Calculated properties

- N₈Sc₃Ti₄W (I4/mmm, #139): r2SCAN meta-GGA compression modulus 274 GPa
- Ba2MgH6 (Fm-3m): r²SCAN+rVV10 compression modulus 36 GPa
- In₄S₆Se₂Sn (R3m, #160): r²SCAN+rVV10 compression modulus 55 GPa
- BaThAl (R-3m): r²SCAN+rVV10 compression modulus 25 GPa
- Zn2NiRe2TeO14 (P-31c): r²SCAN+rVV10 compression modulus 64 GPa
- SnHPO3 (P-1): r2SCAN meta-GGA compression modulus 7 GPa
- NbNi (R-3m, #166): r2SCAN meta-GGA compression modulus 208 GPa
- SbAs3 (Cm): r²SCAN+rVV10 compression modulus 29 GPa